Calculated properties

* (NH4)2Nd2(CO3)(C2O4)3·2H2O in P-1: r2SCAN+rVV10 dNN(H–O) 0.97 Å, dNN(N–H) 1.02 Å, dNN(C–O) 1.24 Å, dNN(Nd–O) 2.44 Å
* SnAlMg2 in I4/mmm: r²SCAN bulk resistivity times mean free path along the axis where the product is largest 10.6 ×10⁻¹⁶ Ω m²